DFT results

compound	space group	functional	result
Mg2CdTe3 (magnesium cadmium telluride)	Cc, monoclinic	r²SCAN	r2SCAN-BTE κl ∥ a at 300 K 5.20 W/(m K); lattice thermal conductivity along the b axis at 300 K (BTE, r2SCAN) 4.75 W/(m K); lattice thermal conductivity along [001] at 300 K obtained by solving the BTE with r2SCAN force constants 5.38 W/(m K); r2SCAN BTE mean free path Λ50 at 50% thermal conductivity accumulation at 300 K 177.8 nm; average LTC at 300 K excluding isotope scattering, from r2SCAN Boltzmann transport calculations 5.12 W/(m K); fractional four-phonon contribution to the inverse lifetime of heat-carrying phonons at 300 K from Boltzmann transport theory at the r2SCAN level 16.5 %
ZnGaSnSb3 (zinc gallium tin antimonide)	Imm2, orthorhombic	r²SCAN	formation energy per atom -0.1 eV/atom